Computed values

A neutral vacancy on the Ge sublattice (V(Ge)) (site 1 of 7) in Sn₃Si₅CGe₇ [Cm] (48 atoms per supercell) was studied in r2SCAN meta-GGA, where its density of states within about 0.4 eV of the Fermi level equals 0.142 states/eV per atom.

The (100) surface plane of ordered Sr₀.₅Ca₀.₅TiO₃ [I4̄2m] (t_film = 10.8 Å) was studied in DFT (PBEsol), where its ionization potential equals 6.3 eV.

Within DFT (PBEsol), U₂CuAuSn₂ [P6̄m2] is found to have a density of states within about 0.4 eV of the Fermi level of 1.469 states/eV per atom, a spin polarisation near the Fermi level of 38.19 % and a largest spin moment on one atom of 1.901 μB.

Within v2-sregTM, neutral interstitial H (Hᵢ) in NbWMo₂Se₈ [Cm] (24 atoms per supercell) is found to have a density of states within about 0.4 eV of the Fermi level of 0.346 states/eV per atom.

The (112̄0) surface plane of MgSc₂Pd₄Sn [R3̄m] (t_film = 9.1 Å) was studied in DFT (PBEsol), where its work function equals 4.0 eV.

Au₄Ag₂Cd₃ [C2/m] was studied in PET-OMAD-S (machine-learned potential), where its shear modulus (Hill average) equals 25.82 GPa, its Young's modulus (Hill average) equals 71.94 GPa, its highest zone-centre vibration of the computed cell equals 146.4 cm⁻¹, its Poisson's ratio (Hill average) equals 0.393, its longitudinal speed of sound in a polycrystal equals 3.231 km/s and its transverse speed of sound in a polycrystal equals 1.357 km/s.

A neutral Co-on-Mo antisite in TiVMoCo [F-43m] (32-atom cell, from the pure elements) was studied in r2SCAN meta-GGA, where its defect formation energy equals -0.5 eV.

ZnCdGePbAs₄ [C2] was studied in DFT (PBEsol), where its volume equals 26 Å³ per atom.

An Au-for-Cu substitution (Au(Cu)) in chalcopyrite CuInSe₂ [I4̄2d] (site fraction 1/8) was studied in DFT (PBEsol), where its substitution energy equals 0.7 eV.

A neutral P vacancy (site 2 of 4) in TaNb5P6 [C2] (36-atom cell, from the pure elements) was studied in HSE06 hybrid DFT (remark: doubtful: it includes the strain energy of another functional's geometry), where its defect formation energy equals 4.7 eV.

Within r2SCAN meta-GGA, the (100) surface of RhCu3 [I4/mmm] (3.7 Å film) is found to have a density of states within about 0.2 eV of the Fermi level of 0.723 states/eV per atom.

ordered AgBTe₀.₅Se₁.₅ [P1] was studied in M08-HX, where its onset of strong absorption (10 per μm) equals 4.916 eV, its reflectance at 589 nm equals 19.59 %, its refractive index at 589 nm equals 2.588, its extinction coefficient at 589 nm equals 0.000, its refractive index at 193 nm equals 3.385 and its extinction coefficient at 193 nm equals 1.823.